When layer of F adatoms on the (0001) surface of Ti₅Si₃ with mixed Si-Ti termination (1.44 nm² cell) is calculated with RPBE//rev-vdW-DF2 (remark: not checked against measurements; its magnetic state may differ from rev-vdW-DF2's; the program warned about an electronic state), the mean formation energy per adsorbate (0.7 per nm², against F2(g)) is -4.82 eV and the mean formation energy per adsorbate (2.1 per nm², against F2(g)) is -4.80 eV.
When (CH₃)₃CN-covered W(110) (1.14 nm² cell) is calculated with RPBE//rev-vdW-DF2 (remark: not checked against measurements), the mean formation energy per adsorbate (0.9 per nm², against CH4(g), NH3(g) and H2(g)) is 2.40 eV, the mean formation energy per adsorbate (1.8 per nm², against CH4(g), NH3(g) and H2(g)) is 2.47 eV, the mean formation energy per adsorbate (2.6 per nm², against CH4(g), NH3(g) and H2(g)) is 2.63 eV and the mean formation energy per adsorbate (3.5 per nm², against CH4(g), NH3(g) and H2(g)) is 2.94 eV.
We ran rev-vdW-DF2 on CHC-covered Ru(101̄5) (1.35 nm² cell) and found that its mean formation energy per adsorbate (8.9 per nm², against CH4(g) and H2(g)) is 2.14 eV.
When an adlayer of SiH3 on Ru/Si-terminated CsCl-type RuSi(110) (0.97 nm² cell) is calculated with optB88-vdW//rev-vdW-DF2 (remark: not checked against measurements; the surface itself rearranges; a forced packing, past saturation), the mean formation energy per adsorbate (9.3 per nm², against SiH4(g) and H2(g)) is -0.12 eV.